At the HSE06 on r2SCAN geometries level, a Ga atom (bonded to 4 O; 2.30 Å from the defect) at an O vacancy (charge +2; the missing O was bonded to 1 In, 2 Ga and 1 Zn; nearest metals Ga at 2.3 Å, In at 2.4 Å, Ga at 2.5 Å, Ga at 2.8 Å and Zn at 2.9 Å) in InGaZnO4 (amorphous) (remark: such values missed their lab check; a learned potential made the glass) shows a quadrupole coupling C_Q of ⁷¹Ga of 39.6 MHz.